Computed values

compound	symmetry	system	method	remark	C 1s core-level shift with respect to the carbon interstitial in the +4 charge state [eV]	initial-state component of the C 1s XPS chemical shift, referenced to the carbon interstitial in the +4 charge state [eV]	C 1s XPS shift due to final-state effects (referenced to interstitial carbon in the +4 charge state) [eV]
monoclinic HfO2	P21/c	C on O's site next to interstitial H, charge -1, on the O site with 4 Hf at 2.14 to 2.25 Å, atom: C with 1 H at 1.11 Å, 4 Hf at 2.16 to 2.25 Å and 4 O at 2.65 to 2.77 Å, part of the defect	r²SCAN ΔSCF	such values missed their lab check	-11.06	-9.86	-1.20